Computed values

We ran HSE06 on r2SCAN geometries on an O atom (bonded to 1 Ga and 2 Zn at 1.82 to 2.01 Å) in amorphous Ga-Zn oxide (Ga:Zn = 5:1) (defect-free, quenched sample 6) (remark: such values missed their lab check; a learned potential made the glass) and found that its ¹⁷O C_Q is 5.60 MHz.

We ran HSE06 on a regular Si-Si bond with added 2 H near the interface of SiO2 on Si0.5Ge0.5(001) strained to Si (1.6 Å into the Si0.5Ge0.5 from interface 1) (remark: one site in one model; shallow levels aren't counted; includes a wider rearrangement of the stack; its depth differs with its charge) and found that its stable charge state q for E_F anywhere in the Si₀.₅Ge₀.₅ band gap is 0.00 e.

We ran r2SCAN+rVV10 on rev-vdW-DF2 geometries on an ordered monolayer of the thiol C10H5F17S (R-SH → RS* + H*, R = 1H,1H,2H,2H-perfluorodecyl, H* on a surface anion) on adsorbate-free GaN(101̄0) (remark: not checked against measurements; a small difference, which magnifies errors) and found that its grafting energy per additional molecule between grafting densities of 2.03 and 2.43 nm⁻² (negative = favourable) is -3.2 eV and its grafting energy per additional molecule between grafting densities of 2.43 and 3.04 nm⁻² (negative = favourable) is -3.6 eV.

We ran harmonic transition-state theory on rev-vdW-DF2 on the reaction HfCp2(NH)Cl2* → HfCp2Cl2* + NH* on Hf/N-terminated HfN(100) (remark: this method missed its lab check on barriers; only an estimate, as no saddle converged) and found that its log₁₀ of the forward rate constant k_f (s⁻¹) at 200 °C is -16.4, its log₁₀ of the forward rate constant k_f (s⁻¹) at 300 °C is -11.2, its log₁₀ of the forward rate constant k_f (s⁻¹) at 400 °C is -7.5 and its lg(k_rev/s⁻¹) at 300 °C, site-normalised, unit coverages is 0.2.

We ran r2SCAN+rVV10 on initially bare α-Al2O3(0001), after replacing 10.2 O per nm² by S (cell area 1.37 nm²) (remark: a rebuilt layer, which a real surface needn't reach; from a provisional projection) and found that its baseline mean ICOHP per surviving Al–O back bond, prior to modification, surface Al that goes on to bond 1 added S is -4.69 eV and its average Al-O back-bond ICOHP after surface modification (unbroken bonds, surface Al with 1 added S) is -4.97 eV.

We ran LDA + Kubo-Greenwood on PBEsol geometries on Sn randomly substituted for Al in RuAl (space group Pm3̄m) (Al-site fraction 50%, overall site fraction 25.0/100, no phonons, direction-averaged) (remark: the extrapolation to zero broadening is over 20% unsure) and found that its residual resistivity ρ_0 is 4.9 μΩ cm and its residual electrical resistivity normalized by defect concentration is 0.20 μΩ cm per % of sites.

When a tantalum atom occupying an aluminum lattice site (Ta_Al) in wurtzite AlN (charge -1, spin 3/2, about Cs symmetry, nucleus: Al with 4 N at 1.85 to 1.92 Å, 2.93 Å from the atom with the most spin, mean of 2 alike) is calculated with HSE06 (remark: sensitive to the k-mesh; the isotropic part lacks core polarization), the ²⁷Al principal hyperfine constant A_ii (smallest in magnitude) is 6.69 MHz, the ²⁷Al principal hyperfine constant A_ii (middle in magnitude) is 7.54 MHz and the aluminum-27 A-tensor principal value with the largest magnitude is 7.95 MHz.

We ran HSE06 on a pair made of a lanthanum atom occupying a hafnium lattice site and a lanthanum atom occupying a hafnium lattice site (La_Hf–La_Hf) in m-HfO₂ (charge -1, spin 1/2, about C1 symmetry, nucleus: Hf with 7 O at 2.05 to 2.24 Å, 2.15 Å from the atom with the most spin) (remark: this charge is never the stable one) and found that its net spin within the atom's Voronoi cell is -0.012 electrons, its l = 0 projected spin population in the atom's PAW sphere is -0.001 electrons, its PAW-sphere p spin population of the atom is -0.001 electrons and its d-orbital spin population in the atom's PAW sphere is -0.013 electrons.

When a free-standing (001) film of 6 cation layers cut from monoclinic (P21/c) ZrO2 (2×1 cell, bare, doped with 2 Ga for Zr and 1 O vacancy per 54 Å² cell, dopants in the outermost cation layer) is calculated with r2SCAN on r2SCAN+rVV10 geometries (remark: the same calculation in r2SCAN+rVV10 missed its lab check; the doped film is only metastable with the dopants in the middle), the energy change on moving Ga from the film's middle to the site, negative if favorable is -0.929 eV per Ga.

When WF₆/α-cristobalite SiO₂(101) with 4.9 Cl nm⁻² (intact molecule, surface coverage 0.61 nm^-2) is calculated with r2SCAN+rVV10, the E_def(surface) is 0.01 eV, the ΔE_def of the adsorbate is 0.00 eV, the adsorbate-surface interaction energy relative to the deformed fragments is -0.32 eV and the ΔE_c,nl on adsorption (nonlocal dispersion term) is -0.22 eV.

We ran r2SCAN-D4//ωB97X-D3(BJ) on the reactant complex of the gas-phase protolysis Ir(acac)(cod) + (CH3)3CNH2 → Ir((CH3)3CNH)(cod) + Hacac (singlet; Hacac: acetylacetone (enol), acac: acetylacetonate, cod: 1,5-cyclooctadiene) (remark: not checked against measurements) and found that its H_rel (298 K, separated reactants as zero) is -22.1 kJ/mol.

We ran RPBE//rev-vdW-DF2 on the reaction Al(CH3CH(CH2)CH3)2(iPr-amd)* → Al(CH3CH(CH2)CH3)2* + iPr-amd* on Al/Cu-terminated θ-CuAl2(101) (iPr-amd: N,N'-diisopropylacetamidinate) (remark: this method puts whole depositions too far uphill) and found that its reaction energy relative to isolated adsorbed species, without coadsorbate interactions is -0.52 eV.

We ran G0W0@ωB97X-D3(BJ)//ωB97X-D3(BJ) on gaseous CoFCl(tmeda) (name: chlorofluoro(tetramethylethylenediamine)cobalt) (remark: not checked against measurements) and found that its binding energy of occupied level 13 counted down from the HOMO, degenerate levels counted once is 11.2 eV, its binding energy of occupied level 14 counted down from the HOMO, degenerate levels counted once is 11.3 eV, its binding energy of occupied level 15 counted down from the HOMO, degenerate levels counted once is 11.6 eV, its binding energy of occupied level 16 counted down from the HOMO, degenerate levels counted once is 11.7 eV, its binding energy of occupied level 17 counted down from the HOMO, degenerate levels counted once is 11.9 eV and its binding energy of occupied level 18 counted down from the HOMO, degenerate levels counted once is 12.1 eV.

We ran DD-PBE0 on HSE06 geometries on a lead atom occupying a silicon lattice site (Pb_Si) in beta-Si₃N₄ (charge -1, spin 1/2, about Cs symmetry, nucleus: Si with 4 N at 1.66 to 1.76 Å, 3.22 Å from the atom with the most spin, mean of 2 alike) (remark: this charge is never the stable one; the isotropic part lacks core polarization) and found that its isotropic hyperfine constant a(²⁹Si) is 4.41 MHz and its anisotropic ²⁹Si hyperfine constant b (A∥ = a + 2b) is -1.16 MHz.

When thermal (non-plasma) ALD of MoSi₂ on the Mo/Si-terminated tetragonal MoSi₂(110) surface, MoF₆ first, then Si₃H₈ (doses: 10 Pa for 2 s then 100 Pa for 10 s, with 5 s purges) is calculated with a mean-field microkinetic model on r2SCAN+rVV10//rev-vdW-DF2 (worse than guessing on published processes) (remark: this model missed its lab check; some by-products' volatility is assumed; saturation is unsure, as dense layers rebuild the surface; self-limited growth; the amount may depend on the film's assumed reach), the net number of Mo atoms deposited per unit area per cycle at 300 °C is 0.58 atoms/nm², the net number of Si atoms deposited per unit area per cycle at 300 °C is 1.2 atoms/nm², the net number of Mo atoms deposited per unit area per cycle at 400 °C is 2.3 atoms/nm² and the net number of Si atoms deposited per unit area per cycle at 400 °C is 4.6 atoms/nm².

We ran r2SCAN on an ordered alloy with Be substituting for 1 of 16 Cu atoms in Cu (space group Fm3̄m) (charge-neutral Cu₁₅Be supercell (Im-3m) under uniaxial tensile stress along [110]) and found that its volumetric strain at a tensile strain of 1% is 0.3 %, its volumetric strain at a tensile strain of 2.5% is 0.7 %, its volumetric strain at a tensile strain of 5% is 1.1 %, its volumetric strain at a tensile strain of 6.2% is 1.2 %, its volumetric strain at a tensile strain of 7.5% is 1.3 % and its volumetric strain at a tensile strain of 10% is 0.9 %.

We ran ωB97X-D3(BJ) on the prereaction complex for gas-phase formation of GaFI₂ and HF from GaF₂I and HI by protonolysis (singlet state) and found that its S − S(separated reactants) at 298 K and 1 bar is -111.4 J/(mol K) and its Hirshfeld partial charge summed over the first reactant's atoms is -0.30 e.

When a boron atom occupying a selenium lattice site (B_Se) in zinc-blende ZnSe is calculated with HSE06 (remark: a further charge may be stable), the most positive stable charge state is 3 e.

When an O atom (bonded to 4 In; 2.95 Å from the defect) at an O vacancy holding two H (charge +2; as one H on metal and a hydroxyl; the missing O was bonded to 1 In, 2 Ga and 1 Zn; nearest metals Ga at 1.7 Å, Zn at 2.0 Å, In at 2.2 Å, Ga at 2.9 Å and In at 3.8 Å) in a-InGaZnO (In:Ga:Zn = 2:1:1) is calculated with r2SCAN (remark: not checked against measurements; a learned potential made the glass; without the cell's charged background, about 0.2 eV higher per unit of positive charge; with the core hole its sign may differ), the initial-state O 1s core-level shift (CLS) from the mean O binding energy in the defect-free film is 0.04 eV and the initial-state O 1s core-level shift (CLS) from the same atom's binding energy in the pristine structure is 0.05 eV.

When a surface O atom (bonded to 3 Zn, and to Ga of the adsorbate; 1.6 Å below the adsorbate-free surface's top heavy atom) beside reacted GaMe3 (split into C2H6Ga (on F and O) and CH3 (on Zn)) on wurtzite ZnO(101̄0) fluorinated to 11.9 F/nm² (surface coverage 0.75 nm⁻²) is calculated with HSE06 ΔSCF on r2SCAN+rVV10 geometries (remark: its lab check passed, but had no case like this; the surface is metastable, as it has a lower form; other products may be lower), the O 1s binding energy (referenced to the vacuum level of the adsorbate-free surface, calibrated to one measured line) is 537.54 eV and the ΔE_B(O 1s) relative to the substrate line is 0.30 eV.

When a lithium atom occupying a molybdenum lattice site (Li_Mo) in rhombohedral MoS₂ (chemical potentials referenced to the elemental phases) is calculated with rev-vdW-DF2 with HSE06 band edges (remark: not checked against measurements), the formation energy ΔE_f with the Fermi level at the center of the bandgap is 4.01 eV and the ground-state defect charge for E_F − E_V = E_g/2 is -1 e.

We ran r2SCAN+rVV10//rev-vdW-DF2 on the reaction CH3CH2I* → CH2CH2I* + H* on Rh(111) precovered with 3.0 CH2CHCH2 per nm² (1.01 nm² cell) (remark: the same calculation in rev-vdW-DF2 missed its lab check on clean surfaces' barriers; the slab's lower magnetic state isn't used) and found that its activation energy from the adsorbed reactant is 0.94 eV and its ΔΔE_TS (covered − clean, each vs. gas phase) is 1.12 eV.

When the reaction Co(EtCp)2(g) + H2(g) + 2 SiH4(g) → CoSi2(s) + 7 C2H4(g) is calculated with ωB97M-V with measured sublimation enthalpies and rev-vdW-DF2's formation energy of the solid (remark: this method missed its lab check), the Δ_rH(298 K) is -0.25 eV.

We ran RPBE on NiSi₂(111)/TiN(111) coincidence interface with Si and N terminations respectively, Cl on a Si site (solute coverage 1 atom per 0.88 nm², 7:12 coincidence cell, 10.9° rotation, TiN strained -2.8% and -2.8%) (remark: the same calculation in r2SCAN missed its lab check; an idealized interface, with no sites tried inside the TiN; the fracture surfaces are metastable; a lower, rearranged form isn't counted; the conductor would break within itself first) and found that its effect of solute on work of separation, per solute atom, Rice-Wang (positive = cohesion-enhancing, negative = embrittling), NiSi₂-side fracture surface carrying the solute is -3.24 eV.